Calculated properties

DFT-PBE run on MgZnO2 (P3m1, no. 156), biaxially strained by +1% in the (0001) plane finished: softest optical mode frequency at q = 0 (negative if unstable) = 132.4 cm⁻¹, ε_∞ (isotropic average) = 3.793
PW91 run on Sr2TiNbSe6 (P4/mmm) finished: softest optical mode frequency at q = 0 (negative if unstable) = -34.52 cm⁻¹